DFT results

Ba4Ag2Ga [R-3m], neutral Ba vacancy (5-fold site), 28-atom cell, from the pure elements
functional: rev-vdW-DF2
remark: doubtful: it includes the strain energy of another functional's geometry
E_f: 1.4 eV

Pd6NiAg intermetallic [P4/mmm], neutral Ag_Pd center (next to 4 Ag and 8 Pd), relative to the pure elements, supercell of 32 atoms
functional: HSE
remark: doubtful: it includes the strain energy of another functional's geometry
E_f: -0.5 eV

MgCu2Zn10 intermetallic [P-1], neutral V_Zn center (14-fold site), relative to the pure elements, supercell of 26 atoms
functional: OFR2
remark: doubtful: it includes the strain energy of another functional's geometry
E_f: 0.4 eV

Mg2CoWO6 (magnesium cobalt tungsten oxide) [R3], neutral V_W center, relative to the pure elements, supercell of 40 atoms
functional: r²SCAN
E_f: 9.3 eV

Sc5CuS8 (scandium copper sulfide) [F-43m], neutral Cu_S center (next to 1 Cu and 3 Sc), relative to the pure elements, supercell of 28 atoms
functional: SevenNet-0 (machine-learned potential)
E_f: 3.6 eV

Mg5In4Ga intermetallic [P4/mmm], neutral V_In center (site 2 of 2), relative to the pure elements, supercell of 40 atoms
functional: PET-OMat-S (machine-learned potential)
remark: doubtful: it relaxed to a cell whose proportions differ from the given one's by over 8%
E_f: 0.7 eV

BaClBr [Pnma], neutral V_Ba center, relative to the pure elements, supercell of 24 atoms
functional: GGA-PBEsol
E_f: 7.8 eV

La5Ga2Sn intermetallic [I4/mcm], neutral V_La center (6-fold site), relative to the pure elements, supercell of 32 atoms
functional: MS0
remark: doubtful: it includes the strain energy of another functional's geometry
E_f: 1.6 eV

Mg2Pt5Au intermetallic [Pbam], neutral Au_Pt center (site 2 of 3), relative to the pure elements, supercell of 32 atoms
functional: r²SCAN
E_f: 0.2 eV

Ba3ZrTa2O9 (barium zirconium tantalum oxide) [P4/mmm], neutral Zr_i center, relative to the pure elements, supercell of 30 atoms
functional: AM05
remark: doubtful: it includes the strain energy of another functional's geometry
E_f: 6.4 eV

ScVO4 (scandium vanadium oxide) [P2/c], neutral vanadium antisite on the Sc site, relative to the pure elements, supercell of 48 atoms
functional: r²SCAN
E_f: 3.6 eV

TiCuAl intermetallic [I4mm], neutral V_Ti center, relative to the pure elements, supercell of 27 atoms
functional: SG4
E_f: 2.5 eV

Mg3ZnO4 (magnesium zinc oxide) [Imm2], neutral V_O center (site 1 of 3), relative to the pure elements, supercell of 32 atoms
functional: rSCAN
remark: doubtful: it includes the strain energy of another functional's geometry
E_f: 5.6 eV

Sc2Ir5B2Si [P4/mbm], neutral Sc vacancy, 40-atom cell, from the pure elements
functional: r²SCAN
E_f: 4.0 eV

YPt2Al [R-3m], neutral Al-on-Pt antisite, 32-atom cell, from the pure elements
functional: r²SCAN
remark: doubtful: the cell, or its vacuum, may be too small for this result
E_f: 1.1 eV

CuZnF5 (copper zinc fluoride) [C2/c], neutral V_F center (site 1 of 3), relative to the pure elements, supercell of 28 atoms
functional: GGA-PBEsol
remark: not the ground state
E_f: 1.3 eV